formula; space group; functional; Ca–neighbour distance averaged over the 4 closest atoms [Å]; Cd–neighbour distance averaged over the 4 closest atoms [Å]
CdCaC₄N₄S₄; C2; r2SCAN; 2.446; 2.397